Calculated properties

crystal  space group  method  remark  energy of formation [eV per atom]  experiment
Sc3GaInN5  Imm2, orthorhombic  SevenNet-0 (machine-learned potential)  -  -1.1  -
NbNiCo4  F-43m, cubic  DFT-HSE06  doubtful  0.0  -
YScIn2N4  R-3m, rhombohedral  DFT-PBEsol  -  -0.9  -
La2NiCu  Amm2, orthorhombic  DFT (LDA)  -  -0.2  -
SrZn2As2  I4/mmm, tetragonal  DFT-HSE06  -  -0.7  -
W3Ta2C5  P-6m2, hexagonal  optB86b-vdW  -  -0.3  -
Na3LaAc2Te6  C2/m, monoclinic  rev-vdW-DF2  doubtful: it includes the strain energy of another functional's geometry  -1.4  -
RhPt  Pm-3m, cubic  MS-PBEl  -  0.2  -
ZrTi2PtO  I4/mcm, tetragonal  LAK  doubtful: it includes the strain energy of another functional's geometry  -1.6  -
TaVIn  Imma, orthorhombic  N12  -  0.2  -
beta-SeO2  -  SevenNet-0+D3(BJ) (machine-learned potential)  -  -0.8  SeO2 (P42/mbc): formation enthalpy = -225.4 kJ/mol, or -0.7787 eV/atom (298 K)
NaHCl2  Pnnm, orthorhombic  r2SCAN+D3(BJ)-ATM  -  -1.4  -